Calculations on Ta3Ga2B2 (space group Immm) with GGA-PBEsol (remark: doubtful: the cell and its end members may not have kept one structure) yield a mixing enthalpy with respect to Immm Ta3B4 and Immm Ta3Ga4 of 213.5 meV/atom.